First-principles data

According to MACE-MPA-0 (machine-learned potential), BiScO3 (R3c, No. 161) has an energy difference ΔE with respect to the P4mm phase of -89.20 meV/atom.

According to EAM (force field), L10 NiFe (P4/mmm, No. 123) (started as P4/mmm) has an energy difference ΔE with respect to the P4mm phase of 0.25 meV/atom.

According to SevenNet-0 (machine-learned potential), cubic BaTiO3 (Pm-3m, No. 221) (started as Pm-3m) has an energy difference ΔE with respect to the P4mm phase of 12.15 meV/atom.

According to GGA-PBEsol, cubic PbTiO3 (started as Pmmm) has an energy difference ΔE with respect to the P4mm phase of 15.93 meV/atom.

According to WC, ZnBi2TiO6 (Amm2, No. 38) (remark: doubtful: it includes the strain energy of another functional's geometry) has an energy difference ΔE with respect to the P4mm phase of 14.84 meV/atom.

At the PW91 level, Ba2ZrTiO6 (P4mm) (started as Cm) (remark: doubtful: it includes the strain energy of another functional's geometry) shows an energy difference ΔE with respect to the P4mm phase of -0.04 meV/atom.

At the MACE-MPA-0 (machine-learned potential) level, cubic PbZrO3 (started as Pm-3m) shows an energy difference ΔE with respect to the P4mm phase of 43.80 meV/atom.

According to MACE-MPA-0 (machine-learned potential), AgBiO2 (P63/mmc, No. 194) has an energy difference ΔE with respect to the P4mm phase of -185.0 meV/atom.

According to RPBE, cubic SrTiO3 (Pm-3m) (started as Pm-3m) (remark: doubtful: it includes the strain energy of another functional's geometry) has an energy difference ΔE with respect to the P4mm phase of -0.12 meV/atom.

According to GGA-PBE, WTeO6 (R-3, No. 148) has an energy difference ΔE with respect to the P4mm phase of -71.64 meV/atom.

At the MACE-MPA-0 (machine-learned potential) level, NaBiO2 (C2/m, No. 12) shows an energy difference ΔE with respect to the P4mm phase of -43.29 meV/atom.

According to PBE+U, 2H-CuInO2 (remark: doubtful: it includes the strain energy of another functional's geometry) has an energy difference ΔE with respect to the P4mm phase of -426.2 meV/atom.

At the SevenNet-0+D3(BJ) (machine-learned potential) level, K2TaNbO6 (Fm-3m) shows an energy difference ΔE with respect to the P4mm phase of 1.67 meV/atom.

At the r²SCAN level, BaHfS3 (Pm-3m) (remark: doubtful: it includes the strain energy of another functional's geometry) shows an energy difference ΔE with respect to the P4mm phase of -0.16 meV/atom.

At the LDA+U level, Pb2SnTiO6 (P4mm, No. 99) (started as Cm) shows an energy difference ΔE with respect to the P4mm phase of 0.00 meV/atom.

According to rigid-ion Morse (force field), Ba2SnTiO6 (P4mm) (started as Pm) has an energy difference ΔE with respect to the P4mm phase of 0.00 meV/atom.

According to WC, cubic CaTiO3 (remark: doubtful: it includes the strain energy of another functional's geometry) has an energy difference ΔE with respect to the P4mm phase of 14.02 meV/atom.

At the TPSS level, ordered Mg0.5Zn0.5O (P3m1, No. 156) (remark: doubtful: it includes the strain energy of another functional's geometry) shows an energy difference ΔE with respect to the P4mm phase of 25.44 meV/atom.